DFT results

At the r2SCAN+rVV10 level, Li3Ba2HgSb4 (P-4m2) shows an electrons per atom (filled shells, Ba 5p) of 6.0, a band centre from the Fermi level (filled shells, Ba 5p) of -13.90 eV, an electrons per atom (filled shells, Hg 5d) of 9.9, a band centre from the Fermi level (filled shells, Hg 5d) of -7.63 eV, an electrons per atom (filled shells, Sb 5s) of 1.8 and a band centre from the Fermi level (filled shells, Sb 5s) of -9.16 eV.
At the r2SCAN level, FeNiGe (P21/m, monoclinic) shows an electrons per atom (filled shells, Fe 3d) of 6.8, a band centre from the Fermi level (filled shells, Fe 3d) of -2.95 eV, an electrons per atom (filled shells, Ni 3d) of 8.9, a band centre from the Fermi level (filled shells, Ni 3d) of -2.28 eV, an electrons per atom (filled shells, Ge 4s) of 1.5 and a band centre from the Fermi level (filled shells, Ge 4s) of -9.61 eV.
At the r2SCAN+rVV10 level, FrSnSb (P63mc, hexagonal) shows an electrons per atom (filled shells, Sn 5s) of 1.7, a band centre from the valence band top (filled shells, Sn 5s) of -6.98 eV, an electrons per atom (filled shells, Sn 5p) of 2.6, a band centre from the valence band top (filled shells, Sn 5p) of -2.64 eV, an electrons per atom (filled shells, Sb 5s) of 1.7 and a band centre from the valence band top (filled shells, Sb 5s) of -9.26 eV.
According to r2SCAN+rVV10, BaC2S2O6F6 (C2/c) has an electrons per atom (filled shells, O 2p) of 4.9, a band centre from the valence band top (filled shells, O 2p) of -2.46 eV, an electrons per atom (filled shells, F 2p) of 5.3 and a band centre from the valence band top (filled shells, F 2p) of -4.88 eV.
According to r2SCAN, Y10In3Bi3 (P-62m, hexagonal) has an electrons per atom (filled shells, Bi 6s) of 1.6, a band centre from the Fermi level (filled shells, Bi 6s) of -11.47 eV, an electrons per atom (filled shells, Bi 6p) of 3.7 and a band centre from the Fermi level (filled shells, Bi 6p) of -3.07 eV.
According to r2SCAN, Ca3ZnO4 (Pmn21, orthorhombic) has an electrons per atom (filled shells, Zn 3d) of 10, a band centre from the valence band top (filled shells, Zn 3d) of -4.50 eV, an electrons per atom (filled shells, O 2p) of 5.4 and a band centre from the valence band top (filled shells, O 2p) of -1.45 eV.
According to r2SCAN, Y2WO6 (P42/mnm) has an electrons per atom (filled shells, Y 4d) of 1.1, a band centre from the valence band top (filled shells, Y 4d) of -2.93 eV, an electrons per atom (filled shells, W 5d) of 3.0, a band centre from the valence band top (filled shells, W 5d) of -4.38 eV, an electrons per atom (filled shells, O 2p) of 4.9 and a band centre from the valence band top (filled shells, O 2p) of -2.32 eV.
At the r2SCAN level, SrPd4Pt2 (I4/mmm, tetragonal) shows an electrons per atom (filled shells, Pd 4d) of 9.4, a band centre from the Fermi level (filled shells, Pd 4d) of -2.35 eV, an electrons per atom (filled shells, Pt 5d) of 9.0 and a band centre from the Fermi level (filled shells, Pt 5d) of -3.03 eV.
At the r2SCAN+rVV10 level, BaAgInSe3 (P21/m, monoclinic) shows an electrons per atom (filled shells, Ag 4d) of 9.8, a band centre from the valence band top (filled shells, Ag 4d) of -3.88 eV, an electrons per atom (filled shells, Ba 5p) of 6.0, a band centre from the valence band top (filled shells, Ba 5p) of -13.05 eV, an electrons per atom (filled shells, In 5s) of 1.0 and a band centre from the valence band top (filled shells, In 5s) of -6.02 eV.
At the r2SCAN level, Ca2Pd3Al4Si (P-4m2, tetragonal) shows an electrons per atom (filled shells, Pd 4d) of 9.4, a band centre from the Fermi level (filled shells, Pd 4d) of -3.79 eV, an electrons per atom (filled shells, Al 3p) of 2.3, a band centre from the Fermi level (filled shells, Al 3p) of -3.09 eV, an electrons per atom (filled shells, Si 3p) of 3.1 and a band centre from the Fermi level (filled shells, Si 3p) of -3.64 eV.
According to r2SCAN, Ni2NbSn (Fm-3m) has an electrons per atom (filled shells, Ni 3d) of 8.9, a band centre from the Fermi level (filled shells, Ni 3d) of -2.40 eV, an electrons per atom (filled shells, Nb 4d) of 4.4, a band centre from the Fermi level (filled shells, Nb 4d) of -3.28 eV, an electrons per atom (filled shells, Sn 5s) of 1.3 and a band centre from the Fermi level (filled shells, Sn 5s) of -9.39 eV.
At the r2SCAN+rVV10 level, IrTe6Br3 (R-3c, rhombohedral) shows an electrons per atom (filled shells, Br 4p) of 5.4 and a band centre from the valence band top (filled shells, Br 4p) of -2.13 eV.
According to r2SCAN+U+rVV10, KMgCoCl5 (C2/c, monoclinic) has an electrons per atom (filled shells, K 3p) of 6.0, a band centre from the valence band top (filled shells, K 3p) of -11.27 eV, an electrons per atom (filled shells, Co 3d) of 7.2, a band centre from the valence band top (filled shells, Co 3d) of -2.68 eV, an electrons per atom (filled shells, Cl 3p) of 5.7 and a band centre from the valence band top (filled shells, Cl 3p) of -1.60 eV.
According to r2SCAN+rVV10, Na2CePaSe4 (P2/m, monoclinic) has an electrons per atom (filled shells, Ce 5d) of 1.8, an electrons per atom (filled shells, Ce 4f) of 1.3, a band centre from the Fermi level (filled shells, Ce 4f) of -0.67 eV, an electrons per atom (filled shells, Pa 6d) of 2.4, an electrons per atom (filled shells, Pa 5f) of 1.9 and a band centre from the Fermi level (filled shells, Pa 5f) of -0.93 eV.
At the r2SCAN level, Ho4Ni10Ga21 (C2/m) shows an electrons per atom (filled shells, Ho 5d) of 2.4, a band centre from the Fermi level (filled shells, Ho 5d) of -3.04 eV, an electrons per atom (filled shells, Ni 3d) of 8.9, a band centre from the Fermi level (filled shells, Ni 3d) of -2.18 eV, an electrons per atom (filled shells, Ga 4s) of 1.1 and a band centre from the Fermi level (filled shells, Ga 4s) of -6.79 eV.
At the r2SCAN level, CuIn2 (C2/c, monoclinic) shows an electrons per atom (filled shells, Cu 3d) of 9.7, a band centre from the Fermi level (filled shells, Cu 3d) of -3.41 eV, an electrons per atom (filled shells, In 5s) of 1.2, a band centre from the Fermi level (filled shells, In 5s) of -5.04 eV, an electrons per atom (filled shells, In 5p) of 2.0 and a band centre from the Fermi level (filled shells, In 5p) of -3.72 eV.
According to r2SCAN, In4GaSn2 (R-3m, rhombohedral) has an electrons per atom (filled shells, In 5s) of 1.2, a band centre from the Fermi level (filled shells, In 5s) of -4.96 eV, an electrons per atom (filled shells, In 5p) of 1.7, a band centre from the Fermi level (filled shells, In 5p) of -3.62 eV, an electrons per atom (filled shells, Ga 4s) of 1.3 and a band centre from the Fermi level (filled shells, Ga 4s) of -5.64 eV.
At the r2SCAN level, DyAlGe (Cmcm, orthorhombic) shows an electrons per atom (filled shells, Ge 4p) of 3.0 and a band centre from the Fermi level (filled shells, Ge 4p) of -2.97 eV.
At the r2SCAN level, Pt3Cu4 (R3, rhombohedral) shows an electrons per atom (filled shells, Pt 5d) of 9.1, a band centre from the Fermi level (filled shells, Pt 5d) of -3.26 eV, an electrons per atom (filled shells, Cu 3d) of 9.8 and a band centre from the Fermi level (filled shells, Cu 3d) of -2.53 eV.
At the r2SCAN level, Sr3Pd2Cu3 (Cmcm, orthorhombic) shows an electrons per atom (filled shells, Pd 4d) of 9.7, a band centre from the Fermi level (filled shells, Pd 4d) of -2.82 eV, an electrons per atom (filled shells, Cu 3d) of 9.9 and a band centre from the Fermi level (filled shells, Cu 3d) of -2.63 eV.
According to r2SCAN, PdRh2S4 (Fd-3m, cubic) has an electrons per atom (filled shells, Pd 4d) of 8.9, a band centre from the Fermi level (filled shells, Pd 4d) of -2.93 eV, an electrons per atom (filled shells, Rh 4d) of 7.8, a band centre from the Fermi level (filled shells, Rh 4d) of -2.94 eV, an electrons per atom (filled shells, S 3p) of 4.4 and a band centre from the Fermi level (filled shells, S 3p) of -4.23 eV.
At the r2SCAN level, GaOF (P41212, tetragonal) shows an electrons per atom (filled shells, F 2p) of 5.5 and a band centre from the valence band top (filled shells, F 2p) of -3.52 eV.
According to r2SCAN, TiAgAuIn (I-4m2, tetragonal) has an electrons per atom (filled shells, Ti 3d) of 2.9, a band centre from the Fermi level (filled shells, Ti 3d) of -1.88 eV, an electrons per atom (filled shells, Ag 4d) of 9.8, a band centre from the Fermi level (filled shells, Ag 4d) of -5.72 eV, an electrons per atom (filled shells, Au 5d) of 9.6 and a band centre from the Fermi level (filled shells, Au 5d) of -5.49 eV.
According to r2SCAN, TaNiRhPt (I-4m2, tetragonal) has an electrons per atom (filled shells, Pt 5d) of 8.8 and a band centre from the Fermi level (filled shells, Pt 5d) of -4.17 eV.
According to r2SCAN+rVV10, La12Co5Ru (C2/m, monoclinic) has an electrons per atom (filled shells, Ru 4d) of 7.4 and a band centre from the Fermi level (filled shells, Ru 4d) of -2.13 eV.
At the r2SCAN level, MoRh2Pt6 (P42/mnm, tetragonal) shows an electrons per atom (filled shells, Mo 4d) of 5.0, a band centre from the Fermi level (filled shells, Mo 4d) of -3.85 eV, an electrons per atom (filled shells, Rh 4d) of 8.2, a band centre from the Fermi level (filled shells, Rh 4d) of -2.93 eV, an electrons per atom (filled shells, Pt 5d) of 8.9 and a band centre from the Fermi level (filled shells, Pt 5d) of -3.83 eV.
At the r2SCAN level, TiCrAs2 (P-3m1, trigonal) shows an electrons per atom (filled shells, As 4p) of 3.8 and a band centre from the Fermi level (filled shells, As 4p) of -3.56 eV.
According to r2SCAN, Ti2NbRh (P4/mmm, tetragonal) has an electrons per atom (filled shells, Ti 3d) of 2.8, a band centre from the Fermi level (filled shells, Ti 3d) of -1.81 eV, an electrons per atom (filled shells, Nb 4d) of 4.5, a band centre from the Fermi level (filled shells, Nb 4d) of -1.71 eV, an electrons per atom (filled shells, Rh 4d) of 8.3 and a band centre from the Fermi level (filled shells, Rh 4d) of -3.33 eV.
According to r2SCAN, Pd8Ga2Al (Immm, orthorhombic) has an electrons per atom (filled shells, Al 3p) of 1.9 and a band centre from the Fermi level (filled shells, Al 3p) of -3.94 eV.
At the r2SCAN level, Nb4CuGaC2 (P-6m2, hexagonal) shows an electrons per atom (filled shells, Nb 4d) of 4.1, a band centre from the Fermi level (filled shells, Nb 4d) of -3.14 eV, an electrons per atom (filled shells, Cu 3d) of 9.6, a band centre from the Fermi level (filled shells, Cu 3d) of -3.13 eV, an electrons per atom (filled shells, Ga 4s) of 1.1 and a band centre from the Fermi level (filled shells, Ga 4s) of -6.50 eV.
At the r2SCAN+rVV10 level, AuNbF10 (P-1, triclinic) shows an electrons per atom (filled shells, Au 5d) of 7.9, a band centre from the valence band top (filled shells, Au 5d) of -5.15 eV, an electrons per atom (filled shells, Nb 4d) of 2.2, a band centre from the valence band top (filled shells, Nb 4d) of -4.15 eV, an electrons per atom (filled shells, F 2p) of 5.4 and a band centre from the valence band top (filled shells, F 2p) of -2.54 eV.
According to r2SCAN, NiRh2Zn (P4/mmm) has an electrons per atom (filled shells, Ni 3d) of 8.6, a band centre from the Fermi level (filled shells, Ni 3d) of -2.17 eV, an electrons per atom (filled shells, Rh 4d) of 8.5, a band centre from the Fermi level (filled shells, Rh 4d) of -2.42 eV, an electrons per atom (filled shells, Zn 3d) of 10 and a band centre from the Fermi level (filled shells, Zn 3d) of -6.83 eV.